Calculated properties

At the vdW-DF3-opt2 level, a neutral Te vacancy (site 1 of 3) in a sheet of Hf2PtSe3Te3 (27-atom cell, from the pure elements) (remark: doubtful: it includes the strain energy of another functional's geometry) shows a formation energy of 0.95 eV.
At the r2SCAN+rVV10 level, Co substituting for Al (6-fold site) in Nb6Al7 (space group R-3m) (1 in 28) shows a density of states within about 0.4 eV of the Fermi energy of 0.537 states/eV per atom.